Simulation summary

Sc₂MnS₄ [C2/m], substitutional Au on the Mn site (Au_Mn), 1 in 4 / r²SCAN / calculated largest spacing between adjacent energy levels near the Fermi level 0.876 eV / calculated energy gap between occupied and unoccupied states 0.000 eV
Fe₅PtPdNi [Pmm2], neutral Ni vacancy defect (Vac_Ni), 32-atom cell / GGA-PBEsol / density of states N(E) averaged over approximately E_F ± 0.4 eV 1.012 states/eV per atom / near-E_F spin polarization -42.99 % / total spin moment per cell 59.08 Bohr magnetons / largest local magnetic moment (spin contribution) 2.846 Bohr magnetons
SnMoSe₄, substitutional Cl on the Se site (Cl_Se) (next to 2 Mo and 1 Sn) in a sheet, 1 in 24 / LDA (remark: doubtful: it includes the strain energy of another functional's geometry) / substitutional energy -0.58 eV
SnPbGe₁₀S₂Se₁₀ [Cm] / vdW-DF-cx (remark: doubtful: it includes the strain energy of another functional's geometry) / energy relative to the composition-weighted average of SnGe₅SSe₅ and PbGe₅SSe₅ in their Pm forms 0.734 meV atom⁻¹
Ir₈Ag₅Rh [Amm2] / BEEF-vdW (remark: doubtful: it includes the strain energy of another functional's geometry) / energy relative to the composition-weighted average of Ir₄Rh₃ and Ir₄Ag₃ in their I4/mmm forms 62.04 meV atom⁻¹
CaMgAgGa [F-43m], (110) surface, 7.3 Å film / HSEsol / vacuum work function 3.58 eV
Ti3W2Zn [P4/mmm], (110) surface, 4.5 Å film / HSE / vacuum work function 4.55 eV
RuIr₇ [Fm3̄m], neutral Ru-on-Ir antisite defect (Ru_Ir) (next to 12 Ir), 32-atom cell / OFR2 / density of states N(E) averaged over approximately E_F ± 0.4 eV 0.963 states/eV per atom
ordered Sn₀.₂Ge₀.₈Te [Cm], (010) surface, 6.3 Å film / rev-vdW-DF2 / calculated VBM–CBM gap 0.39 eV
Ga4Al2AsSb5 [C2] / PET-OMAD-S (machine-learned potential) / mean atomic volume 27.6 Å3/atom
KInBr3 [P-3], Tl substituting for In (site 2 of 2), 1 in 8 / SevenNet-0 (machine-learned potential) / substitutional energy 0.55 eV
KNa₂VO₄ [I4̄2m] / PET-OMat-S+D3(BJ) (machine-learned potential) / G_Hill 18.95 GPa / Young's modulus E in the Hill approximation 49.78 GPa / single-crystal elastic constant C11 104.1 GPa / single-crystal elastic constant C12 23.60 GPa / single-crystal elastic constant C13 33.01 GPa / single-crystal elastic constant C33 44.02 GPa